According to PBEsol on rescaled r2SCAN geometries, a free-standing 1.79 nm thick (100) film of cubic nickel disilicide (NiSi<sub>2</sub>) (Fm-3m, #225) (13-layer slab, Si-terminated on both sides) has a density of states at the Fermi level of 0.362 states/(eV atom).
At the HSE06 level, Be on Si's site in diamond cubic Si (Fd-3m) (charge -1, spin 1/2, about C3v symmetry, nucleus: Si with 1 Be at 2.20 Å and 3 Si at 2.35 to 2.37 Å, 3.65 Å from the atom with the most spin, mean of 3 alike) (remark: probably depends on the cell's size; the isotropic part lacks core polarization) shows an isotropic ²⁹Si hyperfine coupling a of -5.92 MHz and an axial ²⁹Si hyperfine coupling b (A∥ = a + 2b) of -3.30 MHz.
At the ωB97M-V//r2SCAN+rVV10 level, the reaction Mo(CO)6 → Mo(CO)5* + CO at a full inhibitor layer of acetic acid (bound by AcOH + OH* → C2H3O2* + H2O; 3.4 per nm²) on amorphous SiO<sub>2</sub> surface with an OH density of 4.1 nm⁻² (simulation cell cross-section 1.45 nm²) (remark: not checked against measurements; one patch of a glass that a learned potential made; the slab has a lower form) shows a transition-state energy (relative to the separated reactants) of 0.57 eV, an activation barrier (from the adsorbed state) of 1.32 eV, a shift of the transition-state energy by the inhibitor (inhibited less uninhibited surface, each at its best site) of 0.36 eV, a reaction energy (from the separated reactants to the adsorbed products) of 0.17 eV and a reaction energy (from the separated reactants to the separated products) of 0.41 eV.
At the rev-vdW-DF2 level, the band of the Zn-S stretch of SH bonded to Zn (2 modes per cell) on zinc-blende ZnS(110) slab bearing two intact H<sub>2</sub>S, one SH and one H for every three surface Zn atoms (supercell cross-section 1.2 nm²) (remark: not checked against measurements) shows an infrared intensity (per cell, field normal to the surface) of 3.9 km/mol.
According to PBEsol + defect scattering theory, a Cr<sub>W</sub> center in cubic wolfram (W) (Im-3m, #229) (remark: spin-orbit coupling would change it) has a residual resistivity in the dilute limit of 0.300 μΩ cm per at.%.
At the HSE06 level, the F<sub>O</sub>-v<sub>O</sub> complex in theta-aluminium oxide (ground-state configuration in each charge state) (remark: not checked against measurements) shows a relaxation volume (charge -1, Fermi level at the valence band top) of 3.0 Å³, a relaxation volume (charge -1, Fermi level at the conduction band bottom) of -4.3 Å³, a slope of the formation energy with tensile biaxial strain in the (001) plane (charge -1, Fermi level at the valence band top) of -120 meV/% and a slope of the formation energy with tensile strain under uniaxial stress along [100] (charge -1, Fermi level at the valence band top) of -20 meV/%.
According to LAK, hcp zinc metal (remark: not checked against measurements) has a Fermi surface area summed over both spins of 31.2 Å⁻², a mean Fermi velocity of 16.2 ×10⁵ m/s and a density of states at the Fermi level of 0.183 states/(eV atom).
According to transition-state theory with Eckart tunneling on PBE0-D3(BJ)//ωB97X-D3(BJ), the gas-phase protolysis NbF5 + HCl → NbClF4 + HF (remark: the same calculation in ωB97M-V missed its lab check on rates) has a log10 of the rate constant in cm³ molecule⁻¹ s⁻¹ (100 °C, high-pressure limit) of -16.7, a log10 of the rate constant in cm³ molecule⁻¹ s⁻¹ (200 °C, high-pressure limit) of -15.9, a log10 of the rate constant in cm³ molecule⁻¹ s⁻¹ (300 °C, high-pressure limit) of -15.3 and a log10 of the rate constant in cm³ molecule⁻¹ s⁻¹ (400 °C, high-pressure limit) of -14.9.
At the HSE06 level, the B<sub>Si</sub>-B<sub>Si</sub> complex in beta-trisilicon tetranitride (ground-state configuration in each charge state) (remark: the pair may not be bound; the supercell may bias an open shell's anisotropy; its two charges lie on unlike sites or axes; not checked against measurements) shows a transition level above the valence band top at a hydrostatic volume change of -1.5% (-1/-2) of 1.901 eV, a transition level above the valence band top at a hydrostatic volume change of +1.5% (-1/-2) of 1.912 eV, a transition level above the valence band top at -2% biaxial strain in the (001) plane (-1/-2) of 1.792 eV, a transition level above the valence band top at +2% biaxial strain in the (001) plane (-1/-2) of 2.043 eV, a transition level above the valence band top at -1% strain under uniaxial stress along [100] in the most favourable orientation (-1/-2) of 1.889 eV and a transition level above the valence band top at +1% strain under uniaxial stress along [100] in the most favourable orientation (-1/-2) of 1.924 eV.
At the PBEsol level, wz-GaN:Zn,W with 12.5% Zn and 4.17% W as percentages of all cation sites (zero stress, one Ga<sub>40</sub>Zn<sub>6</sub>W<sub>2</sub>N<sub>48</sub> special quasirandom structure (SQS), single-domain) (remark: not checked against measurements) shows a piezoelectric constant e33 of 0.76 C/m², a piezoelectric constant e31 of -0.41 C/m², a piezoelectric constant e15 of -0.24 C/m² and a piezoelectric constant e31,f of a clamped film of -0.63 C/m².
According to scalar-relativistic CCSD(T), an isolated neutral Ca–Br atom pair (lowest-energy state found, with respect to the isolated atoms) (remark: not checked against measurements) has an interaction energy (0.9 Å apart) of 195.0 eV, an interaction energy (1 Å apart) of 129.4 eV, an interaction energy (1.1 Å apart) of 86.92 eV, an interaction energy (1.3 Å apart) of 41.37 eV, an interaction energy (1.4 Å apart) of 28.89 eV and an interaction energy (1.5 Å apart) of 19.59 eV.
At the LDA level, polar orthorhombic HfO<sub>2</sub> (space group 29) with cation-site Ba at 3.12% and compensating O vacancies on 1.56% of the O sublattice ((111) film, +1% biaxial strain, Hf<sub>31</sub>BaO<sub>63</sub> SQS cell, single domain, axis 1 = long axis, axis 3 ∥ P (fluorite reference)) (remark: not checked against measurements) shows an elastic constant C11 of 381 GPa, an elastic constant C22 of 374 GPa, an elastic constant C33 of 374 GPa, an elastic constant C23 of 123 GPa, an elastic constant C13 of 116 GPa and an elastic constant C12 of 144 GPa.
At the r2SCAN+rVV10 level, a surface N atom (bonded to 4 Ga; 2.5 Å below the surface's top heavy atom; one of 12 alike) of GaN(0001) with 75% OH and 25% H<sub>2</sub>O on the top-layer Ga sites (remark: the slab has an unscreened polarization field; the surface is metastable, as it has a lower form) shows a shortest bond length N-Ga of 1.92 Å and a longest bond length N-Ga of 1.95 Å.
At the rev-vdW-DF2 level, COOH on Cp-precovered Mo(110) (2.3 Cp/nm²) (cell cross-section 1.75 nm^2) (remark: this method missed its lab check on clean surfaces; the clean surface's cell may differ in width) shows a change in adsorption energy from the clean surface (positive if weaker) of -0.10 eV.
At the r2SCAN+rVV10 level, Sn_Ga point defect in suspended monolayer GaSe (remark: such values missed their lab check) shows a transition level above valence band (+1/0) of 1.54 eV, a transition level below conduction band (+1/0) of 1.05 eV, a transition level relative to the vacuum level (+1/0) of -4.54 eV, a transition level above valence band (0/-1) of 2.07 eV, a transition level below conduction band (0/-1) of 0.52 eV and a transition level relative to the vacuum level (0/-1) of -4.01 eV.
At the PBEsol ΔSCF on r2SCAN+rVV10 geometries level, a surface Si atom (bonded to 3 Co and 2 Si, and to Cl and W of the adsorbate; 0.1 Å above the adsorbate-free surface's top heavy atom) beside reacted WCl5 (split into Cl2W (on Co and Si), 2 × Cl (on Si) and Cl (on Co and Si)) on adsorbate-free CoSi<sub>2</sub>(111) cut to expose an intact Si-Co-Si sandwich layer (surface concentration Γ = 0.91 nm⁻²) (remark: its lab check passed, but had no case like this; other products may be lower) shows a core-level Si 2p3/2 binding energy (from the Fermi level, calibrated to one measured line) of 99.77 eV and a core-level Si 2p3/2 binding-energy shift (relative to the substrate's own line) of 0.19 eV.